With HISS, we obtain for an O vacancy with added H and F near the interface of monoclinic HfO2(001) on amorphous SiO2 (0.2 Å into the monoclinic HfO2 from interface 1) (remark: one site in one model; a metastable level in HSE06; includes a wider rearrangement of the stack; the same calculation in HSE06 missed its lab check) a trap energy above the monoclinic HfO<sub>2</sub> valence band, +2/+1 transition of 5.59 eV, a trap energy above the monoclinic HfO<sub>2</sub> valence band, 0/-1 transition of 6.32 eV and a trap energy above the monoclinic HfO<sub>2</sub> valence band, -1/-2 transition of 5.85 eV.